First-principles data

[r²SCAN] La2I3Cl3 in Cm: theoretical density = 4.58 g/cm³, energy relative to the most stable decomposition products = 40 meV per atom, cohesive energy Ec = 4.19 eV/atom